DFT results

InAlO3 (space group C2/m) / HSE06+D3(BJ) / me*: 0.31 m₀
CsKO3Sn2 (space group C2) / DFT-PBEsol / me*: 0.74 m₀
S3SeSn2Zn2 (space group Cm) / DFT-r2SCAN / me*: 0.41 m₀
S6SnTi2 (space group P-3m1) / r2SCAN+rVV10 / me*: 0.78 m₀